Computed values

r2SCAN+rVV10 predicts that MoPbSe3Te (Pm) has a mean distance between the lead site and the 6 closest atoms of 3.017 angstrom.

rev-vdW-DF2 predicts that PbPdS4 (P2/m) has a mean distance between the lead site and the 6 closest atoms of 2.750 angstrom.